Calculated properties

Compound & Case & Method & Remark & Binding energy (positive if bound) relative to 2 separate atoms of interstitial H 3.5 Å into the amorphous SiO2 (Fermi level at mid-gap of amorphous La2O3) [eV] & Binding energy (positive if bound) relative to 2 separate atoms of interstitial H 3.5 Å into the amorphous SiO2 (Fermi level at the CBM of amorphous La2O3) [eV] \\
\hline
near-interfacial V_O defect containing 2 added H atoms, a-La$_{2}$O$_{3}$ on a-SiO$_{2}$ & z = 6.0 Å into amorphous SiO$_{2}$, with z = 0 at interface 1 & r2SCAN meta-GGA & one site in one model; not checked against measurements & 1.36 & 0.81 \\